Computed values

Within DFT-r2SCAN, a Zn atom (with a share of the trapped electrons; neighbours O at 2.00, 2.02 and 2.07 Å; nearest metal In at 2.60 Å; 4.19 Å from the defect) at interstitial H (charge -1; as a hydroxyl; nearest metals Zn at 2.4 Å, In at 2.6 Å, Ga at 2.6 Å, In at 2.7 Å and In at 2.9 Å) in amorphous oxide with a metal composition of In:Ga:Zn = 3:1:1 (remark: not checked against measurements; a learned potential made the glass; metals trap two of the electrons, and in HSE06 such forms are almost never as stable as charge +1; includes a lasting rearrangement of the glass; without the cell's charged background, about 0.2 eV higher per unit of positive charge; with the core hole its sign may differ) is found to have a Zn 1s BE shift (initial state only) vs. mean Zn BE of the defect-free film of 0.74 eV and a ΔEB(Zn 1s, initial state) with respect to the same site in the defect-free cell of 0.64 eV.

Within ωB97X-D3(BJ), the reactant complex of the gas-phase oxidative addition Ir(Me-amd)(CO)2 + HI → IrH(Me-amd)I(CO)2 (singlet; Me-amd: N,N'-dimethylacetamidinate) is found to have a r_I–H (bond cleaved in the reaction) of 1.75 Å, a Mayer bond order for the iodine–hydrogen bond that undergoes cleavage in the reaction of 0.68, an Ir-I internuclear distance for the bond formed in going from reactants to products of 3.56 Å, a Mayer bond order for the iridium–iodine bond established in the course of the reaction of 0.18, an Ir-H internuclear distance for the bond formed in going from reactants to products of 1.86 Å and a Mayer bond order for the iridium–hydrogen bond established in the course of the reaction of 0.33.

Zr at the coincidence interface of Rh(111) with Ti-terminated TiN(111) (one solute atom per 1.00 nm², matched at 16:13 surface cells, rotated by 13.9°, TiN strained by -0.4% and -0.4%) was studied in DFT-r2SCAN (remark: this method missed its lab check; an idealized interface, with no sites tried inside the TiN; the conductor would break within itself first), where its effect of solute on work of separation, per solute atom, Rice-Wang (positive = cohesion-enhancing, negative = embrittling), TiN-side fracture surface carrying the solute equals 2.92 eV and its solute effect on work of separation, ΔW_sep per unit area, solute on the TiN cleavage surface equals 0.47 J/m².

Within DD-PBE0 on HSE06 geometries, the Si_Al-C_N complex in wurtzite AlN (charge +1, spin 1/2, about Cs symmetry, nucleus: Al with 4 N at 1.88 to 1.94 Å, 2.95 Å from the atom with the most spin) is found to have a net unpaired spin inside the atomic Voronoi polyhedron of 0.000 electrons.

the gas-phase DEA reaction MnH(CO)4 + e⁻ → Mn(CO)4⁻ + H was studied in CCSD(T)//ωB97X-D3(BJ) (remark: not checked against measurements; some of this molecule's thresholds have a large triples correction), where its thermochemical onset at 0 K equals 0.55 eV.

Within r²SCAN+rVV10//rev-vdW-DF2, SiH3SiH2SiH2 on Co/Si-terminated CoSi(100) with 3.4 preadsorbed CH2CHCH2 per nm² (in-plane cell area 1.17 nm²) (remark: the same calculation in rev-vdW-DF2 missed its lab check on clean surfaces; the layer rearranges into a higher form than its reference, and a lower one may exist; an adsorbate has partly split; an adsorbed state may be short-lived; the slab's lower magnetic state isn't used) is found to have a change in adsorption energy relative to the clean surface (positive = weaker binding) of 2.31 eV.

Within LAK on r²SCAN geometries, a Zn atom (bonded to 3 O at 1.83 to 1.94 Å) in amorphous In-Ga-Zn oxide (In:Ga:Zn = 2:3:1) (defect-free, quenched sample 6) (remark: such values missed their lab check; a learned potential made the glass) is found to have a ⁶⁷Zn quadrupole coupling C_Q (eQV_zz/h) of 58.1 MHz.

The reaction O-H* + ZrCp(NMe2)3 → O-Zr(C5H5)(NMe2)2* + HNMe2 (first ligand exchange) on germanium (100)-(2×1) surface passivated with one OH and one H per dimer, OH groups in a line on one side of the dimer row (A = 1.28 nm² per surface cell) was studied in r²SCAN+rVV10 (remark: this method missed its lab check on barriers; no saddle was found; the barrier from the intact adsorbed state is unknown), where its activation barrier from the start of the path equals 0.00 eV and its overall kinetic barrier for reaction and desorption (largest cumulative climb between any state and a later one) equals 0.82 eV.

Within DFT-HSE06, a Si vacancy near the interface of Al2O3 on Si(001) (0.4 Å into the Si from interface 2, the lower (001) face of Si against Al2O3, at a site bonded to 2 O + 2 Si) (remark: one site in one model; includes a wider rearrangement of the stack; not converged with the cell's size; this method missed its lab check) is found to have an Et − Ev (-1/-2), a-Al2O3 of 4.31 eV and a depth of the (-1/-2) defect level below the conduction band edge of amorphous Al2O3 of 1.13 eV.

Within DFT-r2SCAN, Co_Ga at a perfect a-type screw dislocation in the basal plane in GaN (#186) (Burgers vector 1/3⟨11-20⟩, line along ⟨11-20⟩, core structure: shuffle set, in the middle of a six-membered ring, one defect per 12.7 Å of line) is found to have a Co nearest-neighbour distance at the dislocation core (q = -1) of 2.02 Å, a q_Löwdin(Co) at the dislocation core, defect charge q = -1 of 1.25 e, a Hirshfeld moment on the Co atom at the dislocation core (q = -1) of 2.53 Bohr magnetons, a distance of the lowest-energy site from the dislocation core centre, charge state -1 of 1.3 Å and an excess Voronoi volume, in the undecorated dislocation core, of the lowest-energy site for defect charge -1 of 2.1 %.

the gas-phase reaction SiBr4 + CH3CH(CH3)OH → SiBr3OCH(CH3)2 + HBr was studied in transition-state theory with Eckart tunneling on ωB97M-V//ωB97X-D3(BJ) (remark: this method missed its lab check on rates; part of the path wasn't followed, so the barrier may be higher), where its log10 P_rxn (per collision, T = 100 °C, high-pressure limit) equals -12.5, its log10 P_rxn (per collision, T = 200 °C, high-pressure limit) equals -11.1, its log10 P_rxn (per collision, T = 300 °C, high-pressure limit) equals -10.3 and its log10 P_rxn (per collision, T = 400 °C, high-pressure limit) equals -9.7.

Li on Mg's site next to N on O's site in MgO (Fm-3m) (charge 0, spin 1, about C2v symmetry, nucleus: Mg with 5 O at 2.03 to 2.12 Å and 1 N at 2.19 Å, 2.19 Å from the atom with the most spin, mean of 4 alike) was studied in DD-PBE0 on HSE06 geometries, where its net unpaired spin inside the atomic Voronoi polyhedron equals 0.008 electrons.

The O_N-B_Si complex in β-Si3N4 (N sublattice position coordinated by 3 Si atoms, mean separation 1.74 Å, total spin magnetization 1 μB (charge state -1), 0 μB (charge state -2), metastable state of the -2 defect) was studied in DD-r²SCAN (remark: one charge is never the lowest (negative U); the pair isn't bound at some charges; such barriers missed their lab check, and real ones can be far lower), where its classical barrier for electron capture at charge state -1 (configuration-coordinate diagram) equals 0.05 eV and its Marcus barrier for electron capture in charge state -1 equals 0.07 eV.

the gas-phase protolysis Pt(MeCp)(CH3)(NH2)2 + NH3 → Pt(MeCp)(NH2)3 + CH4 was studied in ωB97X-D3(BJ) (remark: a ground state's spin is unsure), where its ΔSr(T = 298 K, P = 1 bar) equals -14.8 J/(mol K) and its change in zero-point energy on reaction equals 0.6 kJ mol⁻¹.

Within TASK, O interstitial near the amorphous HfO2/amorphous In2O3 interface (6.8 Å from interface 1 in a-In2O3, coordinated by 1 In and 2 O in the +2 charge state and by 4 In in the -2 charge state) (remark: one site in one model; shallow levels aren't counted; includes a wider rearrangement of the stack; the defect moves or rebonds away from this site; its depth differs with its charge) is found to have a thermodynamically stable charge state with EF at the valence band maximum of amorphous In2O3 of 2 e and a q(EF = E_CBM), a-In2O3 of -2 e.

the decomposition of Al(CH3)2Cl* to Al(CH3)Cl* + CH3* on Cp-covered Al/Ni-terminated NiAl(110) at 3.7 Cp/nm² (in-plane cell area 1.64 nm²) was studied in rev-vdW-DF2, where its Al–C distance in the transition state, breaking bond equals 2.64 Å, its TS imaginary mode frequency with a frozen slab (absolute value) equals 94 cm-1, its net atomic Bader charges summed over the adsorbate in the transition state equals -0.19 e and its ZPE(TS) − ZPE(reactant state) equals 0.01 eV.

V_O near the HfSiO4/Si(001) interface (2.7 Å into the amorphous HfSiO4 from interface 1, the upper (001) face of Si against HfSiO4, total charge +1, reaction: H in the O vacancy → the vacancy + H on a nearby anion) was studied in r²SCAN + harmonic transition-state theory (remark: one path at one site in one model; the products have a lower arrangement; only H's modes are counted; no tunnelling; not checked against measurements), where its hydrogen/deuterium rate ratio of the back reaction at 125 °C equals 1.5 and its hydrogen/deuterium rate ratio of the back reaction at 400 °C equals 1.4.

An O atom (of a hydroxyl; neighbours Ga at 2.12 Å (which has 5 O), In at 2.19 Å (6 O), In at 2.29 Å (6 O); H at 0.986 Å; 0.99 Å from the defect) at interstitial H (charge +1; as a hydroxyl; nearest metals Ga at 2.7 Å, Ga at 2.7 Å, In at 2.8 Å, In at 2.8 Å and In at 3.0 Å) in amorphous oxide with a metal composition of In:Ga:Zn = 4:1:1 was studied in DFT-r2SCAN (remark: such values missed their lab check; a learned potential made the glass), where its ¹⁷O quadrupolar coupling constant C_Q equals -4.99 MHz and its η (EFG) equals 0.28.

Sr_Ga in luzonite Ga3AlAs4 (atomically ordered alloy) was studied in DD-RSH-CAM (remark: a lower state may be missing; this method missed its lab check on levels), where its zero-phonon energy for electron capture at a centre of charge 0 equals 1.38 eV, its Franck–Condon shift for electron capture at charge 0 equals 0.10 eV, its mean phonon energy ħω for electron capture at q = 0 equals 30 meV, its HR factor S, lower limit (e⁻ capture, charge state 0) equals 3.5, its classical barrier for nonradiative electron capture in the 0 charge state equals 3.89 eV and its photoluminescence peak energy for radiative recombination of a conduction-band electron with the defect in charge state 0 equals 1.27 eV.

Bi-segregated Cu(111)/wz-AlN(0001) coincidence interface, Al-terminated (solute coverage 1 atom per 0.72 nm², 13:9 coincidence cell, 13.9° rotation, AlN strained -2.2% and -2.2%) was studied in DFT-r2SCAN (remark: not checked against measurements; an idealized interface, with no sites tried inside the AlN; the conductor would break within itself first; includes a transfer of charge that parted faces wouldn't have), where its free-surface segregation energy of a solute from a substitutional site in bulk Cu to the AlN fracture surface (negative if bound) equals -4.09 eV.

Within rev-vdW-DF2, the reaction SiH3SiH2SiH2* → SiH2SiH2* + SiH3* on Ni/Si-terminated NiSi(010) (axes b < a < c) (remark: not checked against measurements; an adsorbate has partly split; a pose with a barely broken bond is lower) is found to have an energy change of the surface reaction, each species adsorbed on its own of -0.29 eV.

The reaction O-H* + Al(acac)3 → O-Al(acac)2* + Hacac (first ligand exchange) on hydroxylated α-Al2O3(0001), with 15.3 bridging OH per nm² (1.37 nm² cell) was studied in r²SCAN+rVV10 (remark: a bond of the adsorbed molecule has already changed; includes a rearrangement of the surface), where its ΔZPE of adsorption prior to reaction equals -0.02 eV.

Within HSE06 ΔSCF on r²SCAN geometries, the N_O-Ca_Zr complex in monoclinic ZrO2 (charge +3, on the O site with 3 Zr at 2.05 to 2.16 Å, atom: Ca with 6 O at 2.15 to 2.35 Å, part of the defect) (remark: such values missed their lab check, which had only other elements) is found to have a Ca 2p XPS chemical shift vs. Ca on the Zr site (q = -2) of 1.43 eV.

Within DFT-r2SCAN, the 10 non-hydroxyl O atoms (those within 4 Å of the defect) at interstitial H (charge -1; as a hydroxyl; nearest metals Zn at 2.5 Å, In at 2.6 Å, In at 2.9 Å, In at 2.9 Å and In at 3.0 Å) in a-In-Zn-O (cation ratio In:Zn = 5:1) (remark: not checked against measurements; a learned potential made the glass; it may ionize in a larger cell; metals trap two of the electrons, and in HSE06 such forms are almost never as stable as charge +1; without the cell's charged background, about 0.2 eV higher per unit of positive charge) is found to have a site-averaged initial-state O 1s CLBE shift relative to the same sites without the defect of -0.03 eV.